First-principles data

Calculations on the band of the symmetric C-H stretch of CH3 bonded to N (one mode per cell) at the reacting site after the step (O)2Hf(NEtMe)2* + H2O → (O)2Hf(NEtMe)(OH)* + HNEtMe (earlier: Hf(NEtMe)4 binds at O-H and loses NEtMe as HNEtMe, then the grafted group loses NEtMe as HNEtMe to another O-H) on OH-terminated amorphous SiO2 (4.1 OH nm⁻²) (1.5 nm² per periodic cell) with rev-vdW-DF2 (remark: one small patch, and a learned potential made the glass; the product may have lower forms) yield an average length of the bonds undergoing the stretching vibration of 1.107 Å.

Calculations on the band of the Co-C stretch of CH bonded to two C and Co (mixed with the skeletal bend at CH bonded to two C and Co; one mode per cell) at the reacting site after the step CoCp(CO)2 → Co(C5H5)(CO)* + CO* on clean Ru(0001) surface (1.0 nm² per periodic cell) with rev-vdW-DF2 (remark: the product may have lower forms) yield an average length of the bonds undergoing the stretching vibration of 2.090 Å.